## defective monolayer MoS2 (one top-layer V_S per 16 top S sites), etch step CH3Cl(g) → CH3 (near the surface, with no covalent bond to it) + Cl (on 3 Mo) (CH3Cl breaking its C-Cl bond), 1.40 nm² slab model
r2SCAN+rVV10 results
remark: charges from the smooth valence density
total Bader charge of the gas-derived atoms at the transition state: -0.33 e
summed Bader partial charge of the atoms supplied by the gas (after reaction, before product desorption): -0.52 e

## In0.5Ga0.5As(110) (clean surface), etch step CHF3(g) → CHF2 (on 1 As) + F (on 1 Ga) (CHF3 breaking its C-F bond), 1.46 nm² slab model
r2SCAN+rVV10 results
remark: the alloy is an ordered stand-in; charges from the smooth valence density
total Bader charge of the gas-derived atoms at the transition state: -0.24 e
summed Bader partial charge of the atoms supplied by the gas (after reaction, before product desorption): -1.00 e

## clean InP(110) slab, reaction Sb(CH3)3(g) → Sb(CH3)2* + CH3* (dissociative adsorption; Sb(CH3)2 goes to the P atom and CH3 to the In atom) at two bonded surface atoms (bare In and bare P), lateral cell size 1.47 nm²
r2SCAN+rVV10 results
remark: charges from the smooth valence density
total Bader charge of the atoms that came from the gas, at the transition state: 0.07 e
total Bader charge of the incoming gas-phase atoms with the products adsorbed: -0.05 e

## SiO2(101) (α-cristobalite, 4.9 single silanols/nm²), reaction O-W(NtBu)2(NMe2)* + NH3 → O-W(NtBu)(NH2)(NHtBu)(NMe2)* (addition across a double bond; following O-H* + W(NtBu)2(NMe2)2 → O-W(NtBu)2(NMe2)* + HNMe2; the grafted W is bonded to one O of the surface), lateral cell size 1.63 nm²
r2SCAN+rVV10 results
remark: charges from the smooth valence density
total Bader charge of the atoms that came from the gas, at the transition state: -0.08 e
total Bader charge of the incoming gas-phase atoms with the products adsorbed: -0.14 e